DFT results

Crystal; Space group; System; Functional; Result; experiment
(101)-oriented AuCd-type MoPt surface; -; -; r²SCAN; work function 4.4 eV; -
Cd1 Ga1 La1; P6_3/mmc; -; r²SCAN; net magnetic moment 0.0 μB per atom; -
NiHfF6; R-3; -; r2SCAN+U; "density 5.15 g/cm³; energy above competing phases 13 meV/atom"; -
Ga4SnSe7; Pc; -; G0W0 with spin-orbit coupling; calculated band gap 3.0 eV; band gap 2.55 eV (monoclinic, single crystal)
HfZr2C; R-3m; (10-17) surface; r²SCAN; surface energy 1.8 J/m²; -
hexagonal yttrium oxide sulfide; -; -; AMSET without the carriers' screening of phonons (r2SCAN's bands fitted to HSE06's, with spin-orbit coupling); "mobility of holes at 600 K by AMSET 4 cm²/(V s); peak power factor with holes at 600 K by AMSET 5.4 μW/(cm K²); Seebeck coefficient with 10¹⁹ holes per cm³ at 600 K by AMSET 449 μV/K; peak figure of merit with holes at 600 K for an assumed lattice 0.25; mobility of holes at 600 K by AMSET along the second-best axis 6 cm²/(V s); rate at which polar phonons scatter holes in the pure crystal at 600 K 326.7 per ps"; -
C2 Cd1 O6 Rb2; R-3m; -; an optimally tuned hybrid (PBE-based); "tuned share of exact exchange at short range 40.5 %; spread of the Wannier function that it's tuned on 2.84 Å²"; -
gallium(II) telluride; R-3m; -; HSE06+D3; formation energy -0.4 eV per atom; GaTe (C2/m): formation enthalpy -78.8 kJ/mol (298 K, calorimetry)
Ga2 In1 Y2; P4/mbm; -; r²SCAN; net magnetic moment 0.0 μB per atom; -
cadmium(II) telluride; -; -; r2SCANh; "calculated least direct gap 1.65 eV; density 5.66 g/cm³"; band gap 1.5 eV (bulk), density 5.87 g/cm³ (cubic, 300 K)
half-Heusler NbRuSb; -; -; r2SCAN+rVV10; "highest vibration at Γ, without the longitudinal shift 233 cm⁻¹; strongest Raman line between 120 and 400 cm⁻¹ 191 cm⁻¹; scattering efficiency of the strongest Raman line between 120 and 400 cm⁻¹ 9658.5 10⁻⁹ per cm and steradian; share of the strongest Raman line between 120 and 400 cm⁻¹ in the spectrum's area 78 %; scattering efficiency of all the Raman lines between 120 and 400 cm⁻¹, longitudinal ones aside 12354.7 10⁻⁹ per cm and steradian"; -
Ga1 N2 Ti4; P6_3/mmc; -; r²SCAN; volume 13 Å³ per atom; -